Simulation summary

PBE0-D3(BJ) on r2SCAN+rVV10 geometries run on amorphous SiO2 of ordinary density, built by bond switching, reaction Si-O + HCl → Si-Cl + H-O of one molecule with one Si-O bond, at one 1.62 Å bond picked as typical, with the attacked Si bonded to 4 O, and the leaving O to 2 Si at an angle of 156° to the bond (remark: the glass is a bond-switching model) finished: calculated Eg(Γ) before the molecule arrives = 8.32 eV, calculated supercell band gap at Γ with the unreacted molecule nearby = 7.72 eV